When NH2 adsorbed on Rh(111) precovered with 1.3 hfac per nm² (1.57 nm² cell, hfac: hexafluoroacetylacetonate) is calculated with rev-vdW-DF2, the smallest bond length between N of the adsorbate and Rh of the surface is 2.05 Å and the longest intra-adsorbate N-H bond length is 1.03 Å. When an N atom (bonded to 1 Al at 1.79 Å and 2 Ga at 1.84 to 1.85 Å; 0.0 Å from the defect's centre; 1.0 Å into the Al0.25Ga0.75N from the interface at the N face (000-1) of Al0.25Ga0.75N) at an N dangling bond (backed by two Ga and one Al) (charge -1; 1.0 Å into the Al0.25Ga0.75N from the interface at the N face (000-1) of Al0.25Ga0.75N) in a stack of SiO2/Al0.25Ga0.75N (polar faces) is calculated with PBEsol ΔSCF on HSE06 geometries (remark: atoms' shifts narrowly missed their lab check; one small model of the interface), the N 1s binding energy shift referenced to the average in the interior of defect-free Al0.25Ga0.75N is -1.83 eV, the initial-state contribution to the N 1s core-level shift relative to the mean line position inside defect-free Al0.25Ga0.75N is -2.03 eV and the core-hole screening term in the nitrogen 1s photoemission shift from the mean line inside the Al0.25Ga0.75N before the defect is introduced is 0.20 eV. When a C atom (in C2H5; bonded to 3 H and C) of reacted ZnEt2 (split into C2H5Zn (on Cu and O) and C2H5O (with O from the slab, with no bond to the surface)) on bare, unpassivated (111) Cu2O (adsorbed at a surface density of 0.81 × 10¹⁴ per cm²) is calculated with r2SCAN ΔSCF on r2SCAN+rVV10 geometries (remark: its lab check passed, but had no case like this; another termination may be more stable; the surface is metastable, as it has a lower form; includes a rearrangement of the slab; other products may be lower), the C 1s binding energy (referenced to the vacuum level of the adsorbate-free surface, calibrated to one measured line) is 290.40 eV. We ran rev-vdW-DF2 on the SiH2CH3/NiSi(111) adsorption system (Ni/Si-terminated, 7.8 Ni/nm² preadsorbed) (A = 1.16 nm²) (remark: a bond is so stretched that an adsorbate may be little more than its pieces; an adsorbed state may be short-lived) and found that its smallest bond length between Si of the adsorbate and Ni of the surface is 2.24 Å, its smallest bond length between H of the adsorbate and Ni of the surface is 1.61 Å, its d(C–H) in the adsorbate is 1.10 Å, its d(C–Si) in the adsorbate is 1.88 Å and its d(Si–H) in the adsorbate is 1.50 Å.